Simulation summary

gas-phase bond fission of TaClBr₄ yielding TaClBr₃ + Br; PBE0-D3(BJ)//ωB97X-D3(BJ) (remark: not checked against measurements); bond dissociation energy (BDE) at 0 K 2.91 eV
F_O in amorphous In-Ga oxide (In:Ga = 2:1), where the removed O had bonds to Ga (1.85 and 2.23 Å) and In (2.17 and 2.18 Å); DFT-r2SCAN (remark: a learned potential made the glass; not checked against measurements; one site in one model); E_CBM - E(1+/1-) -0.99 eV